First-principles data

crystal & space group & system & theory & remark & result \\
\hline
BaSrTa$_{2}$O$_{7}$ & Immm & - & Boltzmann equation in the hybrid HSE06 & - & relative coherence contribution to the lattice thermal conductivity at room temperature (BTE, HSE06) 14.09 %; κ$_{L}$,max/κ$_{L}$,min at room temperature (HSE06, BTE) 3.15; HSE06-BTE phonon thermal conductivity at room temperature, minimised over all directions 1.80 W m⁻¹ K⁻¹; mean ratio of phonon linewidth to phonon frequency at room temperature from the Boltzmann equation with HSE06 force constants 2.69 %; average lattice thermal conductivity at room temperature (HSE06) 4.01 W m⁻¹ K⁻¹ \\
La2IrCu & P21/m & - & r²SCAN & - & width of the hyperbolic energy window 0.00 eV; CIELAB chroma 1; CIELAB lightness 75; CIE a* 0.00; b* value -1; plasma energy (minimum over polarisation directions) 3.36 eV \\
PbAl$_{2}$Te$_{4}$ & P4/nbm & - & AMSET without the carriers' screening of phonons (r2SCAN's bands fitted to HSE06's, with spin-orbit coupling) & - & polar optical phonon (POP) fraction of intrinsic electron scattering at 600 K 99 %; ratio of the maximum n-type power factor along the best axis to the worst-axis power factor at the same carrier concentration (AMSET, 600 K) 1.3; maximum n-type power factor along the best axis at 600 K (AMSET) 3.8 μW/(cm K²); AMSET n-type conductivity at 600 K for n = 10¹⁹ cm⁻³ 58 S/cm; electron mobility at n = 10¹⁹ cm⁻³ and 600 K (AMSET) 36 cm² V⁻¹ s⁻¹ \\
Au$_{3}$V$_{2}$O$_{8}$ & P$\bar{1}$ & - & r2SCAN+U & - & shear modulus μ 23 GPa; modulus of elasticity in tension 60 GPa \\
Sc$_{2}$CO & R$\bar{3}$m & - & r²SCAN & - & ΔH$_{f}$ -2.13 eV/atom \\
V-phase Nb$_{4}$Ni$_{4}$Si$_{7}$ (100) & - & without spin polarization & r²SCAN & - & WF 4.89 eV \\
Ga$_{4}$Sb$_{2}$S$_{9}$ & P$\bar{3}$c1 & - & r2SCAN's bands fitted to HSE06's (with spin-orbit coupling) & - & HSE06+SOC band gap of the bands used 0.88 eV \\
yttrium hexaboride & Pm$\bar{3}$m & - & r2SCAN, with independent particles & - & extinction coefficient k of the film at 365 nm 1.47; film RI at 365 nm 3.05 \\
tetragonal Hg1 K2 Sn1 Te4 & I-42m & - & r2SCAN+rVV10 & - & ΔH$_{f}$ -0.69 eV/atom \\
HgZn$_{2}$Se$_{3}$ & Cc & - & AMSET without the carriers' screening of phonons (r2SCAN's bands fitted to HSE06's, with spin-orbit coupling) & - & polar optical phonon (POP) fraction of intrinsic electron scattering at 600 K 97 %; ratio of the maximum n-type power factor along the best axis to the worst-axis power factor at the same carrier concentration (AMSET, 600 K) 1.0; maximum n-type power factor along the best axis at 600 K (AMSET) 3.7 μW/(cm K²); AMSET n-type conductivity at 600 K for n = 10¹⁹ cm⁻³ 210 S/cm; electron mobility at n = 10¹⁹ cm⁻³ and 600 K (AMSET) 131 cm² V⁻¹ s⁻¹ \\
In$_{3}$AsSe$_{3}$ (31$\bar{4}$2) & R3m & - & r2SCAN+rVV10 & - & surface energy per unit area 0.35 J/m^2 \\
Sc$_{3}$AsTe$_{3}$ & P2$_{1}$/m & - & r²SCAN & - & mass per unit volume 5.19 g cm⁻³; decomposition energy (negative if stable) 52 meV per atom; cohesive energy per atom 4.54 eV/atom; electronic density of states at the Fermi level N(E$_{F}$) 0.10 per eV per atom \\
Cu2Ta4O11 & C2/c & - & r²SCAN & - & compression modulus 206 GPa \\
Hf$_{3}$TiN$_{4}$ & R$\bar{3}$m & - & r²SCAN & - & shear modulus μ 175 GPa; modulus of elasticity in tension 434 GPa \\
Ba$_{2}$CoSi$_{2}$O$_{7}$ & P$\bar{4}$2$_{1}$m & - & r2SCAN+U & - & shear modulus μ 40 GPa; modulus of elasticity in tension 106 GPa \\
LaNiSi2 & Cmcm & (110) surface, no spin & PBEsol & - & WF 2.87 eV \\
TiNiSi-type ScRuSi & - & - & PBEsol & - & net spin moment 0.00 μ_B/atom \\
LaSF & P4/nmm & - & r²SCAN & - & net spin moment 0.00 μ_B/atom \\
InSbTe$_{3}$ & R3m & gap: own, wavelength: 589, thickness: 500 & r2SCAN with independent particles and HSEsol's gap, at long wavelengths & - & long-wavelength refractive index (IPA) 4.99; IPA birefringence Δn(0) in the static limit 0.192 \\
MoTeS & P$\bar{3}$m1 & temperature: 300, mass of: Mo, mass: 300.0 & Boltzmann equation in r2SCAN+rVV10, with Mo's mass set to 300 & - & coherence fraction κ$_{C}$/(κ$_{P}$ + κ$_{C}$) at room temperature from r2SCAN BTE calculations with one element's mass modified 0.11 %; four-phonon scattering fraction for heat-carrying modes at room temperature from the Boltzmann transport equation with r2SCAN and an altered atomic mass for one element 2.7 %; mean free path above which phonons carry half of the heat at room temperature (Boltzmann transport equation, r²SCAN, altered mass for one element) 111.3 nm; BTE-calculated LTC along the a axis at room temperature using r2SCAN with one element assigned a different mass 31.94 W m⁻¹ K⁻¹; κ$_{L}$ along b at room temperature (r2SCAN, phonon BTE, modified mass for one element) 31.94 W m⁻¹ K⁻¹; κ$_{L}$ along c at room temperature (r2SCAN BTE, mass of one atomic species changed) 0.66 W m⁻¹ K⁻¹ \\
zinc metagermanate ilmenite & - & - & a thermal average over PBEsol's bands (fitted to HSE06's) & - & conductivity effective mass of holes from the HSE06 band structure 2.914 mₑ \\
Sc$_{6}$GeS$_{5}$ & C2/m & - & r²SCAN & - & electrical resistivity of a square nanowire 8 nm wide at room temperature (r2SCAN, with any SOC correction) 40.9 uOhm cm; electron transport relaxation time τ$_{tr}$ at room temperature (Drude model, r2SCAN, incl. any SOC correction) 8.0 fs; phonon-limited resistivity at 77 K from the Ziman formula (r2SCAN, including any spin-orbit correction) 2.92 uOhm cm; ħω_p (r2SCAN, incl. any SOC correction) 4.98 eV; temperature coefficient of the phonon-limited resistivity at room temperature (r2SCAN, with any spin-orbit correction) 0.379 % per K; ρ$_{max}$/ρ$_{min}$ over directions (r2SCAN, SOC-corrected where applicable) 1.06 \\
bismuth antimonide & R3m & temperature: 300 & Boltzmann equation in the hybrid HSE06+D3 & without scattering by electrons, k-mesh untested & orientationally averaged κ$_{ph}$ at room temperature from the BTE with HSE06 force constants 7.32 W m⁻¹ K⁻¹; HSE06-BTE phonon thermal conductivity at room temperature, minimised over all directions 6.176 W m⁻¹ K⁻¹; κ$_{L}$,max/κ$_{L}$,min at room temperature (HSE06, BTE) 1.28 \\
BaIrIn$_{2}$ & Cmcm & - & optB86b-vdW & - & net spin moment 0.00 μ_B/atom \\